Simulation summary

formula & symmetry & method & remark & ΔH$_{mix}$ relative to V$_5$Al (Cmmm) and Ti$_5$Al (Cmmm) [meV atom⁻¹] \\
\hline
Ti$_2$V$_3$Al & Amm2, No. 38 & PET-MAD-S 1.6 (machine-learned potential) & doubtful: the cell and its end members may not have kept one structure & 40.16 \\